Simulation summary

C2CaNi (Amm2, No. 38)
functional: DFT (PBEsol)
bulk modulus B: 121 GPa

CuNiRuTa (Pmmm, No. 47)
functional: PET-OMat-S (machine-learned potential)
bulk modulus B: 218 GPa

Al2IrPt (P4/mmm, No. 123)
functional: DFT (PBEsol)
bulk modulus B: 226 GPa

Ca3S2Se (Immm, No. 71)
functional: PET-OMAD-S (machine-learned potential)
bulk modulus B: 56 GPa

C6MoNbW4 (P-6m2, No. 187)
functional: DFT (PBEsol)
bulk modulus B: 379 GPa

Mg2TeF2 (I4/mmm)
functional: DFT (PBEsol)
bulk modulus B: 75 GPa

K2PdS3 (C2/m, No. 12)
functional: SevenNet-l3i5 (machine-learned potential)
bulk modulus B: 42 GPa

Hf2In (P63/mmc)
functional: DFT (PBEsol)
bulk modulus B: 116 GPa

NbSnTa (I4mm, No. 107)
functional: PET-OMat-S (machine-learned potential)
bulk modulus B: 153 GPa

MoN2RuTi2 (Imm2, No. 44)
functional: PET-OMAD-S (machine-learned potential)
bulk modulus B: 239 GPa

Ir3PtRh4 (R-3m, No. 166)
functional: DFT (PBEsol)
bulk modulus B: 331 GPa

AgS8Sc5 (F-43m, No. 216)
functional: PET-OMAD-S+D3(BJ) (machine-learned potential)
bulk modulus B: 78 GPa

MoNb2V (F-43m, No. 216)
functional: PET-OMAD-S (machine-learned potential)
bulk modulus B: 175 GPa

AlAs4BGaIn (I-4, No. 82)
functional: PET-OMAD-S (machine-learned potential)
bulk modulus B: 74 GPa

Cu2CdTiS4 (I-42m)
functional: N12
bulk modulus B: 77 GPa

HfNbO4 (I-4m2, No. 119)
functional: MACE-MPA-0 (machine-learned potential)
bulk modulus B: 138 GPa